Computed values

monoclinic Br$_2$Cl$_6$Li$_3$Pa in C2/m, No. 12 / r2SCAN+rVV10 / heat of formation: -1.97 eV atom⁻¹
V6IrSn in Pm-3 / r2SCAN / heat of formation: -0.29 eV atom⁻¹
La3Ni4Sn2 in C2/m / r2SCAN / heat of formation: -0.50 eV atom⁻¹
tetragonal Cu$_4$LaSb$_3$ in P4/mmm, No. 123 / r2SCAN / heat of formation: -0.29 eV atom⁻¹